Computed values

low quartz (O2Si), substitutional Ga on the Si site neighboring substitutional N on the O site (Ga_{Si}–N_{O}), charge 0, spin 1, about C1 symmetry, nucleus: O with 2 Si at 1.59 to 1.63 Å, 2.7 Å from the atom with the most spin | PBEsol on HSE06 geometries | ¹⁷O isotropic hyperfine coupling constant: -3.27 MHz | ¹⁷O anisotropic hfi parameter (A∥ − a)/2: -1.54 MHz | ¹⁷O CQ: -4.74 MHz | N↑ − N↓ in the atom's Voronoi cell: 0.022 electrons
OZn, substitutional F on the O site neighboring a Zn vacancy (F_{O}–V_{Zn}), charge 0, spin 1/2, about C1 symmetry, nucleus: O with 4 Zn at 1.96 to 1.99 Å, 3.02 Å from the atom with the most spin | r2SCAN on HSE06 geometries (remark: in a test radical the isotropic part was over 25% off the all-electron value) | ¹⁷O isotropic hyperfine coupling constant: -3.58 MHz | ¹⁷O anisotropic hfi parameter (A∥ − a)/2: -6.59 MHz
GaInO4Zn (P2/m), substitutional Mn on the Ga site (Mn_{Ga}), Ga and Zn ordered in rows, charge +2, spin 1, about Cs symmetry, nucleus: O with 1 Mn at 1.73 Å, 1 Ga at 2.04 Å and 1 Zn at 2.14 Å, 1.73 Å from the atom with the most spin, mean of 2 alike | PBEsol on HSE06 geometries | ¹⁷O isotropic hyperfine coupling constant: -3.33 MHz | ¹⁷O anisotropic hfi parameter (A∥ − a)/2: -9.67 MHz | ¹⁷O CQ: 6.16 MHz | N↑ − N↓ in the atom's Voronoi cell: 0.071 electrons
polar orthorhombic HfO2 (Pca21), substitutional N on the O site neighboring an O vacancy (N_{O}–V_{O}), charge 0, spin 1/2, on the O site with 3 Hf at a mean 2.10 Å and the O site with 4 Hf at a mean 2.18 Å, about C1 symmetry, nucleus: O with 3 Hf at 2.06 to 2.15 Å, 2.1 Å from the atom with the most spin | HSE06 (remark: the electron may be partly the host's own) | ¹⁷O isotropic hyperfine coupling constant: -11.4 MHz | ¹⁷O anisotropic hfi parameter (A∥ − a)/2: -3.17 MHz | ¹⁷O CQ: 1.23 MHz | ηQ: 0.57 | N↑ − N↓ in the atom's Voronoi cell: 0.046 electrons | s-orbital spin population in the atom's PAW sphere: 0.001 electrons
α-Al2O3 (R-3c), N on O's site next to a vacancy of O, charge +2, spin 1/2, about C1 symmetry, nucleus: O with 4 Al at 1.83 to 2.02 Å, 2.6 Å from the atom with the most spin | PBEsol on HSE06 geometries | ¹⁷O isotropic hyperfine coupling constant: -8.29 MHz | ¹⁷O anisotropic hfi parameter (A∥ − a)/2: -7.35 MHz | ¹⁷O CQ: 2.30 MHz | N↑ − N↓ in the atom's Voronoi cell: 0.043 electrons
ordered Hf0.5Zr0.5O2 (Pc), oxygen–zirconium divacancy (V_{O}–V_{Zr}), polar orthorhombic phase, Hf and Zr in alternate (001) planes, charge -3, spin 1/2, on the O site with 1 Hf and 2 Zr at a mean 2.11 Å, about C1 symmetry, nucleus: O with 2 Hf at 2.13 to 2.22 Å and 2 Zr at 2.13 to 2.33 Å, 2.13 Å from the atom with the most spin | PBEsol on HSE06 geometries | ¹⁷O isotropic hyperfine coupling constant: -12.3 MHz | ¹⁷O anisotropic hfi parameter (A∥ − a)/2: -5.12 MHz | ¹⁷O CQ: -1.10 MHz | N↑ − N↓ in the atom's Voronoi cell: 0.078 electrons
monoclinic ZrO2 (P21/c), C on O's site, charge -1, spin 1/2, on the O site with 4 Zr at a mean 2.21 Å, about C1 symmetry, nucleus: O with 4 Zr at 2.16 to 2.25 Å, 2.69 Å from the atom with the most spin | r2SCAN on HSE06 geometries (remark: this charge is never the stable one; in a test radical the isotropic part was over 25% off the all-electron value) | ¹⁷O isotropic hyperfine coupling constant: -11.0 MHz | ¹⁷O anisotropic hfi parameter (A∥ − a)/2: -5.38 MHz
beta-Ga2O3 (C2/m), Mg on Ga's site next to interstitial H, charge +1, spin 1/2, on the Ga site with 6 O at a mean 2.00 Å, about C1 symmetry, nucleus: O with 3 Ga at 1.85 to 1.93 Å, 2.77 Å from the atom with the most spin | r2SCAN on HSE06 geometries (remark: in a test radical the isotropic part was over 25% off the all-electron value) | ¹⁷O isotropic hyperfine coupling constant: -5.83 MHz | ¹⁷O anisotropic hfi parameter (A∥ − a)/2: -7.97 MHz
anatase O2Ti, substitutional Cu on the Ti site (Cu_{Ti}), charge +2, spin 5/2, about Cs symmetry, nucleus: O with 3 Ti at 1.91 to 2.01 Å, 3.78 Å from the atom with the most spin, mean of 2 alike | PBEsol on HSE06 geometries (remark: a lower, rearranged state exists) | ¹⁷O isotropic hyperfine coupling constant: -1.48 MHz | ¹⁷O anisotropic hfi parameter (A∥ − a)/2: -2.19 MHz | ¹⁷O CQ: -1.12 MHz | N↑ − N↓ in the atom's Voronoi cell: 0.070 electrons
bixbyite In2O3, substitutional Ca on the In site (Ca_{In}), charge 0, spin 1/2, on the In site with 6 O at a mean 2.18 Å, about C1 symmetry, nucleus: O with 4 In at 2.13 to 2.29 Å, 2.73 Å from the atom with the most spin | DD-PBE0 on HSE06 geometries (remark: a lower, rearranged state exists) | ¹⁷O isotropic hyperfine coupling constant: -11.1 MHz | ¹⁷O anisotropic hfi parameter (A∥ − a)/2: -16.3 MHz | ¹⁷O CQ: -1.68 MHz | N↑ − N↓ in the atom's Voronoi cell: 0.092 electrons
tetragonal O3SrTi, substitutional Al on the Ti site (Al_{Ti}), charge +1, spin 1, about C1 symmetry, nucleus: O with 1 Al at 1.94 Å, 1 Ti at 2.15 Å and 3 Sr at 2.75 to 2.82 Å, with the most spin, mean of 2 alike | DD-PBE0 on HSE06 geometries (remark: some of the distortion may be the host's own) | ¹⁷O isotropic hyperfine coupling constant: -15.6 MHz | ¹⁷O anisotropic hfi parameter (A∥ − a)/2: -49.6 MHz | ¹⁷O CQ: -11.6 MHz | N↑ − N↓ in the atom's Voronoi cell: 0.654 electrons
beta-N4Si3, O interstitial defect neighboring an O interstitial defect (O_{i}–O_{i}), charge -1, spin 1/2, about C1 symmetry, nucleus: O with 2 Si at 1.64 to 1.69 Å, part of the defect, 2.24 Å from the atom with the most spin | DD-PBE0 on HSE06 geometries | ¹⁷O isotropic hyperfine coupling constant: -31.9 MHz | ¹⁷O anisotropic hfi parameter (A∥ − a)/2: -15.1 MHz | ¹⁷O CQ: -4.27 MHz | N↑ − N↓ in the atom's Voronoi cell: 0.082 electrons